1. tetragonal Ru-Co-Al compound RuCoAl2 (P4/mmm): DFT (PBE) density of states within about 0.2 eV of the Fermi level 0.551 states/eV per atom, mean Fermi velocity 3.941 10⁵ m/s
2. tetragonal MgGeSi2N4 (I-4): DFT-LDA (remark: doubtful) density of states within about 0.2 eV of the Fermi level 0.046 states/eV per atom
3. tetragonal In3PSb2 (I4/mmm), -0.8% uniaxial strain along [100]: DFT (PBE) density of states within about 0.2 eV of the Fermi level 0.607 states/eV per atom, energy relative to the unstrained cell 0.217 meV/atom, uniaxial stress, positive in tension -0.344 GPa
4. hexagonal lutetium cobalt boride LuCo3B2 (P6/mmm), on the lattice of LuOs3B2: DFT (PBEsol) density of states within about 0.2 eV of the Fermi level 0.583 states/eV per atom, spin polarisation near the Fermi level -6.25 %, largest spin moment on one atom 0.242 μB
5. In (P6/mmm): DFT (PBEsol) density of states within about 0.2 eV of the Fermi level 0.569 states/eV per atom, mean Fermi velocity 13.19 10⁵ m/s
6. monoclinic Ni3PtGeSi3 (Pm): PW91 density of states within about 0.2 eV of the Fermi level 0.301 states/eV per atom
7. TiNbCo4Al2 (R-3m): r2SCAN meta-GGA density of states within about 0.2 eV of the Fermi level 0.360 states/eV per atom, spin polarisation near the Fermi level 99.81 %, largest spin moment on one atom 1.078 μB
8. cubic magnesium stannide, +4.5% shear strain between [001] and [110]: DFT (PBE) density of states within about 0.2 eV of the Fermi level 0.108 states/eV per atom, energy relative to the unstrained cell 4.753 meV/atom, shear stress 1.290 GPa
9. RuFe2Pd (P4/mmm): DFT (PBEsol) (remark: not the ground state) density of states within about 0.2 eV of the Fermi level 1.566 states/eV per atom, mean Fermi velocity 2.021 10⁵ m/s, spin polarisation near the Fermi level -25.28 %, largest spin moment on one atom 2.829 μB
10. cubic cerium hexaboride (CeB6) (Pm-3m): DFT-LDA (remark: doubtful) density of states within about 0.2 eV of the Fermi level 0.984 states/eV per atom, spin polarisation near the Fermi level 92.16 %
11. cubic Mo-Ir-Au compound Mo6IrAu (Pm-3), +2% biaxial strain in the (110) plane: DFT (PBE) density of states within about 0.2 eV of the Fermi level 1.060 states/eV per atom, energy relative to the unstrained cell 11.65 meV/atom, mean in-plane stress, positive in tension 6.032 GPa
12. MoCoAl2 (P4/mmm): r2SCAN meta-GGA (remark: doubtful: the average over energy may be far from the value at the Fermi level itself, and can even change the other way) density of states within about 0.2 eV of the Fermi level 0.530 states/eV per atom
13. trigonal MoTiS2Se2 (P3m1): optB88-vdW density of states within about 0.2 eV of the Fermi level 0.326 states/eV per atom
14. Si4GeSn3 (R3m), +1.6% biaxial strain in the (0001) plane, other dimensions held: DFT (PBEsol) density of states within about 0.2 eV of the Fermi level 0.166 states/eV per atom, energy relative to the unstrained cell 5.351 meV/atom, mean in-plane stress, positive in tension 2.135 GPa
15. orthorhombic hafnium zirconium chromium nitride HfZrCrN3 (Imm2), at 8 GPa: DFT (PBE) (remark: doubtful) density of states within about 0.2 eV of the Fermi level 0.413 states/eV per atom
16. AlB2-type HfB2 (P6/mmm), at 12 GPa: PBE+SOC density of states within about 0.2 eV of the Fermi level 0.096 states/eV per atom
17. SbGe2BiSe5 (P3m1): rVV10 density of states within about 0.2 eV of the Fermi level 0.117 states/eV per atom
18. trigonal niobium tin telluride NbSnTe4 (P3m1), +1.5% biaxial strain in the (0001) plane: r2SCAN+rVV10 density of states within about 0.2 eV of the Fermi level 0.750 states/eV per atom
19. molybdenum tin selenide MoSnSe4, 2D sheet: DFT (PBE) density of states within about 0.2 eV of the Fermi level 0.589 states/eV per atom
20. tetragonal Cu-In compound CuIn (P4/mmm), started as P4/mmm: r2SCAN meta-GGA density of states within about 0.2 eV of the Fermi level 0.325 states/eV per atom, mean Fermi velocity 11.52 10⁵ m/s
21. α-hafnium: DFT-LDA density of states within about 0.2 eV of the Fermi level 0.837 states/eV per atom, mean Fermi velocity 3.824 10⁵ m/s
22. cubic Sc-Pd-Sn compound ScPdSn (F-43m): WC density of states within about 0.2 eV of the Fermi level 0.950 states/eV per atom, mean Fermi velocity 3.322 10⁵ m/s
23. TiTa (Cmmm): RPBE density of states within about 0.2 eV of the Fermi level 1.701 states/eV per atom, mean Fermi velocity 3.656 10⁵ m/s
24. cubic Li-Pt-Ag-Ga compound LiPtAgGa (F-43m): DFT (PBEsol) density of states within about 0.2 eV of the Fermi level 0.323 states/eV per atom, mean Fermi velocity 10.01 10⁵ m/s